Calculated properties

transition-state theory on r2SCAN+rVV10 gives bis(acetylacetonato)dioxomolybdenum adsorbed on a full inhibitor layer of aniline (bound by aniline → C6H6N* + ½ H2; 4.5 per nm²) on clean (100) surface of TiN (1.78 nm² periodic slab model) (remark: not checked against measurements; its electronic state is in doubt; with estimated vibrations) a log10 k_des (k_des in s⁻¹) for desorption of the intact molecule at 150 °C of 11.8.